Computed values

Calculations on Ag₆ReF₁₂ (No. 148) with r²SCAN yield a magnetisation of 0.040 T and a spin polarisation at Fermi level of 100 %. With r²SCAN, we obtain for Ba₂TbReO₆ (No. 225) a volume of 14.8 Å³/atom. With r²SCAN, we obtain for La₂PdZn₄Al₃ (No. 115) a states at the Fermi level per eV per atom of its element (La 5d) of 0.85, a states at the Fermi level per eV per atom of its element (La 4f) of 0.081, a states at the Fermi level per eV per atom of its element (Pd 4d) of 0.21, a states at the Fermi level per eV per atom of its element (Zn 3d) of 0.013 and a states at the Fermi level per eV per atom of its element (Al 3p) of 0.37. Calculations on CaPdPtGa2 (I-4m2) with r²SCAN yield a bulk modulus of 92 GPa.